DFT results

- Zn3Fe2Al4O12 (C2/m): r2SCAN+U linear pressure coefficient of E_g -6.5 meV/GPa, theoretical ∂E_g/∂(ln V) 1.30 eV, fractional change in magnetic moment per fractional change in volume 0.03, B 201 GPa
- InNbF6 (Fm-3m, no. 225): r2SCAN meta-GGA mass per unit volume 2.61 g/cm3
- TiICl3 (P21/m, no. 11): HSE06 hybrid DFT theoretical minimum direct energy gap 2.85 eV, theoretical band gap with SOC 2.72 eV, theoretical spin-orbit-corrected direct band-gap energy 2.79 eV
- BiNiB3O7 (Aem2, no. 39): r2SCAN+U EFG V_zz (Bi) -45.0 ×10²¹ V/m², η of the EFG at Bi 0.17, absolute value of eQV_zz/h at the bismuth nucleus 459 MHz, highest-frequency Bi NQR line 76.4 MHz, EFG V_zz (Ni) -5.10 ×10²¹ V/m², η of the EFG at Ni 0.06